- the reaction CH3CH(CH3)OH* → CH3CH(CH3)O* + H* on Ru(0001) precovered with 1.9 (EtCp) per nm², 1.59 nm² cell: RPBE//rev-vdW-DF2 (remark: any barrier to entering the layer is left out) energy of the activated complex relative to the reactant in the gas phase 0.97 eV
- GaN with 8.33% cation-site B doping in the layered-hexagonal (h-BN-type) phase, layers held planar, wz (0001) in-plane lattice, ε∥ = +1%, 1 SQS, Ga44B4N48: r2SCAN+rVV10 mean Bader charge on Ga atoms 1.69 e, mean Bader charge on B atoms 2.28 e, mean Bader charge on N atoms -1.74 e
- head-to-tail 90° domain boundary parallel to (011) in orthorhombic HfO2 (space group Pca21), a twin that exchanges b and c, by the operation (-a,c,b): r2SCAN+rVV10 average length of the bonds formed by Hf within a ferroelectric domain 2.143 Å, mean Hf bond length at the domain wall 2.160 Å, average Hf bond length at the saddle point of domain-wall motion 2.171 Å
- gaseous CuCp(CO), name: carbonyl(cyclopentadienyl)copper: r2SCAN-D4//ωB97X-D3(BJ) (remark: not checked against measurements; the ion is at best metastable) EA_ad -0.13 eV, negative-ion vertical detachment energy 0.86 eV